Simulation summary

Cu<sub>2</sub>Al<sub>3</sub> (P-3m1), -0.8% biaxial strain in the (10-10) plane; PET-OMat-S (machine-learned potential); E(ε) − E(0): 0.915 meV per atom; average in-plane normal stress (+ tensile, − compressive): -1.190 GPa
BaMg<sub>2</sub>Si<sub>2</sub>O<sub>7</sub> (C2/c), +3% biaxial strain in the (001) plane; DFT-PBEsol; E(ε) − E(0): 5.131 meV per atom; average in-plane normal stress (+ tensile, − compressive): 1.831 GPa
ScNiCr<sub>2</sub>O<sub>6</sub> (R3); DFT-r2SCAN; a: 5.058 Å; length of lattice vector c: 13.53 Å; density ρ: 5.047 g/cm³; average nearest-neighbor distance: 1.944 Å; minimum first-shell distance around Sc: 2.028 Å; distance from scandium to the furthest atom in its first coordination sphere: 2.213 Å
Fe<sub>2</sub>CoPd<sub>3</sub>Ni<sub>2</sub> (R3m); MACE-MPA-0 (machine-learned potential); K<sub>0</sub>: 170 GPa
FePdSb (P4/nmm); rVV10 (remark: without LO-TO splitting); highest-frequency Γ mode without LO–TO splitting: 224 cm-1
NaAc<sub>2</sub>FeS<sub>6</sub> (Fm-3m); PBEsol+SOC; magnetic moment: 0.27 μB per atom
In2AlP2As (I4/mmm); PBEsol+D3(BJ); V/N: 18.9 Å^3/atom
Ta<sub>4</sub>SnC<sub>2</sub>As (P-6m2), +2.4% biaxial strain in the (0001) plane, other dimensions held; CHGNet 0.3.0 (machine-learned potential) (remark: doubtful: it relaxed to a cell whose proportions differ from the given one's by over 8%); E(ε) − E(0): 10.07 meV per atom; average in-plane normal stress (+ tensile, − compressive): 4.140 GPa
Ti<sub>4</sub>N<sub>3</sub> (I4/mmm); DFT-PBEsol; DOS within ~0.2 eV of E<sub>F</sub>: 0.532 states/eV per atom
W<sub>2</sub>Co<sub>4</sub>CuNi (P4/nmm); MACE-MPA-0 (machine-learned potential); V/N: 11.8 Å^3/atom
RuInS<sub>4</sub> (P2<sub>1</sub>/c); MACE-MPA-0 (machine-learned potential); V/N: 18.5 Å^3/atom
SnGe3Si10 (R3m); BLYP (remark: doubtful: it includes the strain energy of another functional's geometry); formation energy per atom: 0.11 eV/atom
Ca<sub>4</sub>Co<sub>3</sub>Ir<sub>3</sub>Pb<sub>2</sub> (R-3m), +1% biaxial strain in the (0001) plane; DFT-r2SCAN; a: 5.546 Å; length of lattice vector c: 26.91 Å; density ρ: 9.230 g/cm³; average nearest-neighbor distance: 2.858 Å; minimum first-shell distance around Ca: 3.024 Å; distance from calcium to the furthest atom in its first coordination sphere: 3.549 Å
RuCo6Ag3 (P3m1), +3.6% uniaxial strain along [1-100]; DFT-PBEsol; magnetic moment: 0.92 μB per atom
Mg<sub>2</sub>Sc<sub>6</sub>N (Fm-3m); DFT-r2SCAN; formation energy per atom: -0.50 eV/atom
Fe<sub>5</sub>Al<sub>3</sub> (Cmmm), +0.75% uniaxial strain along [001]; MEAM (force field); E(ε) − E(0): 0.374 meV per atom; uniaxial stress (+ tensile, − compressive): 1.308 GPa